BaSrScGaO5 [No. 9] by DFT-r2SCAN => density 5.25 g/cm³, energy above competing phases 9 meV/atom, cohesive energy 5.82 eV/atom
TaMnCo2 [Fm-3m] by DFT-r2SCAN => density 11.16 g/cm³, energy above competing phases -88 meV/atom, cohesive energy 5.45 eV/atom, states at Fermi level 0.49 per eV per atom
LiGaTi2O6 [C2/m] by DFT-r2SCAN => density 4.01 g/cm³, energy above competing phases 150 meV/atom, cohesive energy 5.83 eV/atom
2H-WSe2 by optB86b-vdW => density 9.18 g/cm³, energy above competing phases -553 meV/atom; vs observed: density = 9.2 g/cm³ (hexagonal, 298 K)
Ba3VO5 [No. 140] by r2SCAN+U => density 5.74 g/cm³, energy above competing phases -7 meV/atom
Ca2(O2)Cl2 [No. 12] by r2SCAN+rVV10 => density 2.64 g/cm³, energy above competing phases 41 meV/atom, cohesive energy 4.62 eV/atom
Ga3GeCN3 [Pmn21] by DFT-r2SCAN => density 6.04 g/cm³, energy above competing phases 169 meV/atom, cohesive energy 4.62 eV/atom
PdIBr [No. 19] by DFT-r2SCAN => density 5.49 g/cm³, energy above competing phases 14 meV/atom, cohesive energy 2.58 eV/atom